DFT results

formula, symmetry, case, theory, remark, result
In2Al2P3As, #160, uniaxially strained by +2% along [0001], DFT (PBEsol), doubtful, static dielectric constant 12.9
LiAgPb2I6, #146, at a pressure of 4 GPa, DFT (LDA), -, volume 30.7 Å³/atom